clean Co(0001), surface Co atom (bonded to 9 Co, and to C of the adsorbate; 0.2 Å above the adsorbate-free surface's top heavy atom; one of 2 alike) beside intact adsorbed Mo(CO)6, at a coverage of 1.19/nm²; r2SCAN on r2SCAN+rVV10 geometries (remark: at best metastable, as a reacted form is lower); Bader charge of Co (ground state): 0.09 e; Bader charge of Co (with the core hole, counting its charge): -0.01 e; local spin moment of Co (ground state): 1.53 μB; local spin moment of Co (with the core hole): 0.29 μB; range of the initial-state Co 2p3/2 shifts over the like atoms (highest less lowest): 0.05 eV